First-principles data

Calculations on the (001) surface of KYGeS4 in P21 with r2SCAN meta-GGA yield a surface formation energy of 0.17 J/m^2.
With r2SCAN meta-GGA, we obtain for a (001) slab of Li1 O4 Rh1 Ti1 in Imma (remark: may be polar) a surface formation energy of 1.32 J/m^2.
With r2SCAN meta-GGA, we obtain for a (213) slab of Al1 Cu2 Mn1 Se4 in I-4 a surface formation energy of 0.53 J/m^2.
Calculations on the (001) surface of La4Al3O10 in I4/mmm with r2SCAN meta-GGA yield a surface formation energy of 0.94 J/m^2.
Calculations on a (221) slab of perovskite-type PrRh3B with r2SCAN meta-GGA yield a surface formation energy of 2.09 J/m^2.
Calculations on a (312) slab of Ta1 W7 in P4/mmm with r2SCAN meta-GGA yield a surface formation energy of 3.71 J/m^2.
With r2SCAN meta-GGA, we obtain for a (411) slab of Al1 Fe7 in Im-3m a surface formation energy of 2.56 J/m^2.
Calculations on a (170) slab of Au2 Ba3 Sn3 in Cmcm with r2SCAN meta-GGA (remark: perhaps lowered by a distortion) yield a surface formation energy of 0.56 J/m^2.
With r2SCAN+rVV10, we obtain for a (001) slab of As1 K1 Li2 in Pmmn a surface formation energy of 0.46 J/m^2.
With r2SCAN meta-GGA, we obtain for a (102) slab of As1 Li1 Sr1 in Pnma a surface formation energy of 0.76 J/m^2.
Calculations on the (121) surface of La3Mg7In4 in Immm with r2SCAN+rVV10 yield a surface formation energy of 1.05 J/m^2.
Calculations on a (510) slab of O2 Zr5 in C2/c with r2SCAN meta-GGA yield a surface formation energy of 1.74 J/m^2.